At the r2SCAN+rVV10 with HSE06 band edges level, the tetragonal PdHg(101)/orthorhombic Ag2SO4(001) interface (remark: this method failed a lab check: a barrier's change between two metals on one substrate) shows an electron Schottky barrier of 1.45 eV and a hole Schottky barrier of 1.71 eV.